According to r2SCAN+U, Rb2Ni2(SO4)3 (P213) has a ρ of 3.90 g/cm³ and a decomposition energy ΔE_d (compound minus competing phases) of -10 meV per atom.

At the DFT-r2SCAN level, MgTlAs (P4/nmm, no. 129) shows a ρ of 6.57 g/cm³, a decomposition energy ΔE_d (compound minus competing phases) of 42 meV per atom and a cohesive energy of 2.64 eV atom⁻¹.

At the DFT-r2SCAN level, HgAl2Te4 (Pmn2_1, no. 31) shows a ρ of 5.53 g/cm³, a decomposition energy ΔE_d (compound minus competing phases) of 11 meV per atom and a cohesive energy of 2.86 eV atom⁻¹. Measurements on HgAl2Te4 (phase not stated) find a density of 5.81 g/cm³ (structure assignment uncertain).

According to DFT-r2SCAN, BaSiC3 (R-3m, no. 166) has a ρ of 4.10 g/cm³, a decomposition energy ΔE_d (compound minus competing phases) of 15 meV per atom, a cohesive energy of 6.15 eV atom⁻¹ and a density of states at the Fermi level of 0.30 per eV per atom.

According to r2SCAN+rVV10, plumbous oxide (PbO) (Ibam, no. 72) has a ρ of 9.61 g/cm³, a decomposition energy ΔE_d (compound minus competing phases) of 6 meV per atom and a cohesive energy of 4.24 eV atom⁻¹. In the lab, PbO (litharge, tetragonal, P4/nmm) shows a density of 9.334 g/cm³ (X-ray). In the lab, PbO (phase not stated) shows a cohesive energy of 661.5 kJ/mol (standard enthalpy of atomisation at 298 K).

According to r2SCAN+rVV10, CsNaLiSb (P-3m1) has a ρ of 3.52 g/cm³, a decomposition energy ΔE_d (compound minus competing phases) of 43 meV per atom and a cohesive energy of 2.17 eV atom⁻¹.

According to r2SCAN+rVV10, ordered ZnTe0.75Se0.25 (P-43m, no. 215) has a ρ of 5.63 g/cm³, a decomposition energy ΔE_d (compound minus competing phases) of 18 meV per atom and a cohesive energy of 2.71 eV atom⁻¹.

At the DFT-r2SCAN level, Sc7O6N3 (P-31m, no. 162) shows a ρ of 3.84 g/cm³, a decomposition energy ΔE_d (compound minus competing phases) of 114 meV per atom and a cohesive energy of 6.84 eV atom⁻¹.

At the DFT-r2SCAN level, CsLaCo2Ni2As4 (P-4m2, no. 115) shows a ρ of 6.64 g/cm³, a cohesive energy of 4.10 eV atom⁻¹ and a density of states at the Fermi level of 0.46 per eV per atom.

According to DFT-r2SCAN, Sc2Hf4TaN8 (I4/mmm) has a ρ of 10.14 g/cm³, a decomposition energy ΔE_d (compound minus competing phases) of 48 meV per atom, a cohesive energy of 7.20 eV atom⁻¹ and a density of states at the Fermi level of 0.19 per eV per atom.

At the DFT-r2SCAN level, La3Y3O8(NO3)2 (P-1, no. 2) shows a ρ of 4.60 g/cm³, a decomposition energy ΔE_d (compound minus competing phases) of 87 meV per atom and a cohesive energy of 5.99 eV atom⁻¹.

At the DFT-r2SCAN level, CaNi4Ga6 (P-6m2, no. 187) shows a ρ of 7.14 g/cm³, a decomposition energy ΔE_d (compound minus competing phases) of 70 meV per atom, a cohesive energy of 3.83 eV atom⁻¹ and a density of states at the Fermi level of 0.34 per eV per atom.

According to DFT-r2SCAN, Sc15Zr21B4C36 (P4/mmm, no. 123) has a ρ of 5.25 g/cm³, a decomposition energy ΔE_d (compound minus competing phases) of 74 meV per atom, a cohesive energy of 7.08 eV atom⁻¹ and a density of states at the Fermi level of 0.26 per eV per atom.

According to DFT-r2SCAN, Ba10(O2)(PO4)6 (P-1) has a ρ of 4.76 g/cm³ and a cohesive energy of 5.79 eV atom⁻¹.

At the DFT-r2SCAN level, diiron silicide (Fe2Si) (P-3m1, no. 164) shows a ρ of 6.99 g/cm³ and a cohesive energy of 4.85 eV atom⁻¹. When Fe2Si (phase not stated) is measured, the density is 7 g/cm³.

At the r2SCAN+rVV10 level, AuAlTe2 (Ibam, no. 72) shows a ρ of 6.76 g/cm³, a decomposition energy ΔE_d (compound minus competing phases) of 3 meV per atom and a cohesive energy of 3.46 eV atom⁻¹.

At the DFT-r2SCAN level, RbZrTi4NbSi10Sb2 (Imm2) shows a ρ of 4.92 g/cm³, a decomposition energy ΔE_d (compound minus competing phases) of 52 meV per atom, a cohesive energy of 4.93 eV atom⁻¹ and a density of states at the Fermi level of 0.33 per eV per atom.

According to r2SCAN+U, Na3Sc2V3O12 (Ia-3d, no. 230) has a ρ of 3.36 g/cm³ and a decomposition energy ΔE_d (compound minus competing phases) of -47 meV per atom.

According to DFT-r2SCAN, Hf(CN2)2 (C2/c) has a ρ of 3.76 g/cm³, a decomposition energy ΔE_d (compound minus competing phases) of 44 meV per atom and a cohesive energy of 6.44 eV atom⁻¹.

According to r2SCAN+U, GaCrO3 (C2/c) has a ρ of 5.35 g/cm³ and a decomposition energy ΔE_d (compound minus competing phases) of 1 meV per atom.

According to r2SCAN+rVV10, LiMg4S4Cl (I4/mmm, no. 139) has a ρ of 2.58 g/cm³, a decomposition energy ΔE_d (compound minus competing phases) of 19 meV per atom and a cohesive energy of 4.01 eV atom⁻¹.

According to DFT-r2SCAN, Li2Mg2W2O9 (P3c1) has a ρ of 6.06 g/cm³, a decomposition energy ΔE_d (compound minus competing phases) of 13 meV per atom and a cohesive energy of 5.78 eV atom⁻¹.

According to DFT-r2SCAN, NiAs-type magnesium selenide has a ρ of 3.99 g/cm³ and a decomposition energy ΔE_d (compound minus competing phases) of 269 meV per atom. Measurements on MgSe (cubic) find a density of 4.2 g/cm³.

According to DFT-r2SCAN, magnesium metaphosphate (MgP2O6) (C2/c, no. 15) (without spin polarization) has a ρ of 2.98 g/cm³ and a cohesive energy of 5.43 eV atom⁻¹. When MgP2O6 (amorphous) is measured, the density is 2.43 g/cm³ (melt-quenched glass).

At the DFT-r2SCAN level, Sc3In(SH)4S4 (P3m1, no. 156) shows a ρ of 2.74 g/cm³, a decomposition energy ΔE_d (compound minus competing phases) of 72 meV per atom and a cohesive energy of 4.10 eV atom⁻¹.

According to DFT-r2SCAN, RbNb4O10 (C2/m, no. 12) has a ρ of 3.68 g/cm³, a decomposition energy ΔE_d (compound minus competing phases) of 73 meV per atom, a cohesive energy of 6.43 eV atom⁻¹ and a density of states at the Fermi level of 0.21 per eV per atom.

At the r2SCAN+rVV10 level, Cd4(BH4)I7 (P3m1) shows a ρ of 5.27 g/cm³, a decomposition energy ΔE_d (compound minus competing phases) of 27 meV per atom and a cohesive energy of 2.41 eV atom⁻¹.

According to r2SCAN+rVV10, VBr3 (R-3) has a ρ of 4.42 g/cm³, a decomposition energy ΔE_d (compound minus competing phases) of -49 meV per atom and a cohesive energy of 3.51 eV atom⁻¹. When it is measured, the density is 4.41 g/cm³ (X-ray density) and the cohesive energy is 3.36 eV per atom (heats of formation).

At the DFT-r2SCAN level, ZrZnAlGe (Pmmm, no. 47) shows a ρ of 6.30 g/cm³, a cohesive energy of 4.05 eV atom⁻¹ and a density of states at the Fermi level of 0.41 per eV per atom.

According to DFT-r2SCAN, Mg14MnIn (P-6m2) has a ρ of 2.42 g/cm³, a decomposition energy ΔE_d (compound minus competing phases) of 24 meV per atom, a cohesive energy of 1.85 eV atom⁻¹ and a density of states at the Fermi level of 0.36 per eV per atom.

At the DFT-r2SCAN level, KLa2Au4 (I4/mmm, no. 139) shows a ρ of 9.57 g/cm³, a cohesive energy of 3.91 eV atom⁻¹ and a density of states at the Fermi level of 0.47 per eV per atom.

At the DFT-r2SCAN level, ordered Hf0.5ZrTi0.5Si3Se (Amm2, no. 38) shows a ρ of 5.99 g/cm³, a decomposition energy ΔE_d (compound minus competing phases) of 5 meV per atom, a cohesive energy of 5.50 eV atom⁻¹ and a density of states at the Fermi level of 0.16 per eV per atom.